unsupported (010) nanosheet comprising 8 cationic layers of m-HfO2 (P21/c), nothing adsorbed on either face | one-shot HSE06 on r2SCAN+rVV10 orbitals and geometries (remark: not checked against measurements; the k-mesh can miss a band edge) | electron affinity measured from the bulk E_C to the mean of the two surface vacuum levels 3.24 eV
a free-standing (111) film of 4 cation layers cut from non-polar orthorhombic (Pbcn) ZrO2, indexed on a 5.0 × 5.6 × 5.2 Å cell, bare | r2SCAN+rVV10 (remark: not checked against measurements; the Pbcn crystal isn't quite a minimum; it may have no barrier to the lower form; only metastable; the k-mesh can miss a band edge) | electron affinity measured from the bulk E_C to the mean of the two surface vacuum levels 2.44 eV
antipolar o-Hf0.5Zr0.5O2 (100) film (Pbca, freestanding, 6 cation layers thick), Miller indices referred to a 10.0 × 5.2 × 5.1 Å cell, alternating Hf and Zr planes, under -1.5% biaxial strain, clean surfaces | HSE06 on r2SCAN+rVV10 geometries (remark: not checked against measurements; the k-mesh can miss a band edge) | EA (bulk band edge, higher-vacuum-level surface) 3.12 eV | EA (bulk band edge, lower-vacuum-level surface) 2.80 eV